Compound & System & Method & Remark & Result \\
\hline
w-AlN & C$_{\mathrm{N}}$-Y$_{\mathrm{Al}}$ complex, charge +3, C1 symmetry & HSE06 at r²SCAN's lattice & the structure may be metastable in r2SCAN & C–N bond length at the defect 1.369 Å \\
hydroxylated hexagonal La$_{2}$O$_{3}$(0001) (10.0 OH/nm²) & C atom (in C12H29N3Ta; bonded to N and 3 C) of the adsorbed product of the step O-H* + Ta(NtBu)(NEt2)3 → O-Ta(NtBu)(NEt2)2* + HNEt2, coverage 0.83 per nm² & r²SCAN+rVV10 & one of several forms of this termination; the surface is metastable, as it has a lower form; the product may have lower forms & C–N bond length 1.43 Å; d_C-C 1.54 Å; height along the surface normal, measured from the adsorbate-free slab's topmost heavy atom 3.2 Å \\